First-principles data

Q: What does r2SCAN give for an atomically thin sheet of HfPt₃S₈ (space group No. 12) (2L)?
A: The hole mass (harmonic mean over directions) is 1.589 m_e.

Task: estimate the WC result for the Sn_{Zr} defect in a sheet of Hf₃Zr₂Se₁₀ (1/4 substitution).
Answer: computed gap between filled and empty levels 0.156 eV

Task: estimate the SG4 result for the (101̄1) AgCu₈ surface (space group No. 148) (slab thickness = 3.8 Å) (remark: doubtful).
Answer: work function 4.34 eV

Q: What does HSE06 give for the neutral V_{Ti} defect (site 3 of 3) in Ti₃Ta₂NbRu₆ (space group No. 107) (24-atom host supercell)?
A: The density of states within about 0.4 eV of the Fermi level is 0.311 states/eV per atom.

Q: What does HSE12s give for the neutral Oᵢ defect in GeSi₁₃C₂ (space group No. 8) (32-atom host supercell)?
A: The density of states within about 0.4 eV of the Fermi level is 0.042 states/eV per atom.

Task: estimate the HSE06 result for the (100) BaPd₂Sb₂ surface (space group No. 129) (slab thickness = 7.1 Å).
Answer: computed band gap 0.00 eV

Task: estimate the r2SCAN result for Ir2Co2PbGeO12 (space group P31m) (remark: doubtful).
Answer: net moment 0.21 μB per atom

Q: What does r2SCAN+rVV10 give for Ni₄Al (space group No. 87)?
A: The density of states within about 0.2 eV of the Fermi level is 1.348 states/eV per atom.

Task: estimate the HSE06 result for the Al_{Mn} defect in PbMn₂O₆ (space group No. 162) (1/6 substitution) (remark: not the ground state).
Answer: net spin moment of the cell 14 μB and largest spin moment on one atom 2.880 μB

Q: What does r2SCAN give for Fe₄MnSi₇ (space group No. 12) (two solute atoms far from each other)?
A: The density of states within about 0.4 eV of the Fermi level is 0.279 states/eV per atom, the spin polarisation near the Fermi level is 24.24 %, the net spin moment of the cell is 7.751 μB, the largest spin moment on one atom is 3.528 μB and the interaction energy of the pair (negative for attraction) is -0.008 eV.

Q: What does r2SCAN+D3(BJ) give for a sheet of ZrTeS4 (space group P2/m) (4 layers)?
A: The electron affinity is 4.85 eV.

Task: estimate the HSE06 result for the (100) H₂MnOCl₂ surface (space group No. 62) (slab thickness = 4.4 Å).
Answer: ionization potential 6.77 eV

Q: What does PBEsol give for a neutral Au vacancy in MgPtPdAu (space group Pmmm) (32-atom cell, from the pure elements)?
A: The defect formation energy is 1.92 eV.

Q: What does PBEsol give for the neutral Liᵢ defect in Sc₂FeS₄ (space group No. 141) (28-atom host supercell) (remark: doubtful: a reported test of magnetic order or of stability may not show what is said of it)?
A: The largest shift of a host atom is 2.021 Å.

Q: What does r2SCAN+SOC give for ScCuGa2 (space group P4/mmm)?
A: The density of states within about 0.4 eV of the Fermi level is 0.462 states/eV per atom.

Task: estimate the AM05 result for a neutral H interstitial in NiAuIn4 (space group P4/mmm) (24-atom cell).
Answer: density of states within about 0.4 eV of the Fermi level 0.370 states/eV per atom